{"compound": "Sr2LaRuO6", "space_group": "R-3, rhombohedral", "method": "PBE0@PBE", "largest on-site spin moment [Bohr magnetons]": 2.021}
{"compound": "Ba3RuNiO7", "space_group": "I4mm, tetragonal", "method": "DFT-r2SCAN", "largest on-site spin moment [Bohr magnetons]": 1.560}
{"compound": "LaYFe2O6", "space_group": "Pmc2_1, orthorhombic", "method": "PBE+U", "largest on-site spin moment [Bohr magnetons]": 4.210}
{"compound": "Mn3ZnTe4", "space_group": "P-43m, cubic", "system": "on the lattice of ZnCd3Te4", "method": "DFT-r2SCAN", "largest on-site spin moment [Bohr magnetons]": 4.486}
{"compound": "Co3MnFeSi3", "space_group": "P-31m, trigonal", "method": "DFT-PBE", "largest on-site spin moment [Bohr magnetons]": 2.760}
{"compound": "SrCaMn2O6", "space_group": "P4/mmm, tetragonal", "method": "DFT-PBE", "remark": "not the ground state", "largest on-site spin moment [Bohr magnetons]": 2.620}
{"compound": "VO", "space_group": "I4/mmm", "system": "at 8 GPa", "method": "rSCAN", "largest on-site spin moment [Bohr magnetons]": 2.471}
{"compound": "SrPbCrNbO6", "space_group": "F-43m, cubic", "method": "r²SCANh", "largest on-site spin moment [Bohr magnetons]": 2.806}